DFT results

| formula | symmetry | system | method | remark | result |
|---|---|---|---|---|---|
| MgCd2O3 | Cmc21 | - | HSE06 | - | theoretical maximum gap around the Fermi energy 2.274 eV; theoretical highest occupied to lowest unoccupied eigenvalue gap 2.274 eV |
| Rb2CrF5 | P4/mmm | neutral V_F defect (5-fold site), 32-atom simulation cell | PBEsol | - | net spin magnetization integrated over the cell 1 μB; maximum site-projected spin moment 2.974 μB |
| TeAsI | P21/m | - | r2SCAN+rVV10+SOC | - | mh* (harmonic average over directions) 0.801 m_0 |
| NbW3Co3NiGe4 | Pm | - | r2SCAN | - | ΔEf -0.06 eV/atom |
| InGeO3 | P-31m | As_Ge defect, 1 out of 6 | HSE06 | doubtful: it includes the strain energy of another functional's geometry | energy of substitution 2.50 eV |
| Hg2SeTe | Pmn21 | (110) surface, 4.0 Å film | HSE06 | - | VBM depth below vacuum 5.93 eV |
| (001) ordered SrSe0.8Te0.2 surface | I4/m | 12.6 Å slab | HSE06 | - | theoretical band-gap energy 3.02 eV |
| BaCaIrZn6 | P3m1 | - | BLYP | - | average DOS within approximately ±0.4 eV of the Fermi level 0.459 states/eV per atom |